Simulation summary

Crystal; Symmetry; Case; Method; Result
NiAs-type BaO; P63/mmc; -2.4% biaxial strain in the (11-20) plane, other dimensions held; TASK; median energy of the optical transitions 9.932 eV
Sb2S3; R-3c; -; mBJ; median energy of the optical transitions 4.132 eV
tetragonal Cs5AuO2Te; P4/mmm; ε_[001] = +1.5%, uniaxial; revTPSS; median energy of the optical transitions 5.708 eV
monoclinic SrAg2SnS3Se; P2; -; HSE; median energy of the optical transitions 6.003 eV
orthorhombic K2MgIBr3; Immm; under 1.5 GPa pressure; GGA-PBEsol; median energy of the optical transitions 7.763 eV
orthorhombic Sr2CdPBi; Cmc2_1; -; GGA-PBEsol; median energy of the optical transitions 2.907 eV
rhombohedral YSc3O6; R-3; -; TASK; median energy of the optical transitions 9.366 eV
tetragonal ordered ZnSe0.2Te0.8; I-4; -; r²SCAN; median energy of the optical transitions 4.964 eV
orthorhombic CN6O; Pnma; -; rev-vdW-DF2; median energy of the optical transitions 6.123 eV
rhombohedral carbon dioxide (CO2); R-3m; under 1.5 GPa pressure; LDA; median energy of the optical transitions 9.289 eV
rhombohedral H4GeNBr3; R3; in the H4GeNCl3 lattice; r2SCAN+D3(BJ); median energy of the optical transitions 5.177 eV
Ca3MgZn2N2As2; Pm; -; r²SCAN; median energy of the optical transitions 4.167 eV
orthorhombic MgGa2Te4; Aem2; -; GGA-PBEsol; "median energy of the optical transitions 3.770 eV; energy relative to the I-42m order -8.905 meV/atom"
Mg2Ge3ZnO6; Pm; on the lattice of Mg2Sn3ZnO6; r2SCAN+rVV10; median energy of the optical transitions 5.940 eV
tetragonal KSrSb; P4/nmm; -; HSE06+BSE; median energy of the optical transitions 2.977 eV
orthorhombic ordered SnCdS1.5Se0.5; Pmm2; in the Pb2Cd2S3Se lattice; r²SCAN; median energy of the optical transitions 4.289 eV